Relaxed structures from a DFT study of cleavage through a sheet of Mn on Ta sites in the (10-10) plane of TaN (P-6m2); WC-type structure, 2.95 Mn per nm² or 1 per 4 primitive cells of the plane, neutral cell, cut between atomic planes 1.70 Å apart, with N outermost on one side and Ta on the other

They can include metastable forms, forms that only their symmetry keeps from distorting, and reference structures, such as a clean host or a free molecule. Many lattices were held, and may come from another functional. Learned potentials proposed many of the starting structures, and made any amorphous part.

A slab (1 Mn, 20 N and 19 Ta atoms, net moment 3.4 μB), relaxed in r2SCAN with the first 8 atoms held:
40
Lattice="0 -5.8717 0 5.7692 -2.9358 0 0 0 23.5" pbc="T T F"
Ta 5.768 -7.339 11.335
Ta 2.884 -4.403 11.335
Ta 5.768 -4.403 11.335
Ta 2.884 -1.467 11.335
N 1.442 -5.871 12.183
N 4.326 -5.871 12.183
N 1.442 -2.935 12.183
N 4.326 -2.935 12.183
N 0.004 -5.867 6.097
N 2.879 -5.867 6.097
N 0.004 -2.939 6.097
N 2.879 -2.939 6.097
Ta 1.442 -4.403 6.439
Mn 1.442 -1.467 6.424
Ta 4.282 -7.339 6.486
Ta 4.371 -4.403 6.486
Ta 5.761 -8.8 8.76
Ta 2.891 -5.864 8.76
Ta 5.761 -5.879 8.76
Ta 2.891 -2.943 8.76
N 1.442 -1.467 9.613
N 4.341 -7.339 9.675
N 1.442 -4.403 9.671
N 4.312 -4.403 9.675
Ta 2.884 -5.872 13.887
Ta 5.768 -5.871 13.887
Ta 2.884 -2.935 13.887
Ta 5.768 -2.936 13.887
N 4.327 -7.339 14.729
N 1.442 -4.403 14.728
N 4.326 -4.403 14.729
N 1.442 -1.467 14.731
Ta 5.768 -7.339 16.487
Ta 2.884 -4.403 16.487
Ta 0 -1.467 16.488
Ta 2.883 -1.467 16.488
N 1.442 -5.871 17.088
N 4.326 -5.871 17.088
N 1.442 -2.936 17.088
N 4.326 -2.935 17.088

A periodic cell of the crystal with a sheet of the guest (1 Mn, 20 N and 19 Ta atoms, net moment 2.2 μB), relaxed in r2SCAN with its height free:
40
Lattice="0 -5.8717 0 5.7692 -2.9358 0 0 -1.4679 12.6916" pbc="T T T"
Ta 2.885 -7.34 0.842
Ta 0 -4.395 0.818
Ta 2.885 -4.404 0.842
Ta 0 -1.477 0.819
N 1.432 -5.872 1.681
N 4.339 -5.872 1.692
N 1.43 -2.936 1.692
N 4.337 -2.936 1.681
Ta 0 -5.872 3.373
Ta 2.885 -5.872 3.382
Ta 0 -2.936 3.379
Ta 2.884 -2.936 3.382
N 4.331 -7.34 4.227
N 1.438 -4.404 4.227
N 4.331 -4.404 4.227
N 1.438 -1.468 4.227
Ta 2.885 -7.34 5.92
Ta 0 -4.404 5.927
Ta 2.884 -4.404 5.92
Ta 0 -1.468 5.925
N 4.333 -8.805 6.772
N 1.436 -5.869 6.772
N 4.333 -5.874 6.772
N 1.436 -2.938 6.772
Ta 0 -5.891 8.479
Ta 2.885 -5.872 8.457
Ta 0 -2.917 8.479
Ta 2.884 -2.936 8.457
N 1.462 -7.34 9.258
N 4.333 -7.34 9.324
N 1.437 -4.404 9.324
N 4.307 -4.404 9.258
Ta 2.834 -7.34 11.012
Ta 0 -4.403 11.033
Ta 2.936 -4.404 11.012
Mn 0 -1.467 11
N 4.298 -8.757 11.867
N 4.298 -5.922 11.867
N 1.471 -5.821 11.867
N 1.471 -2.986 11.867
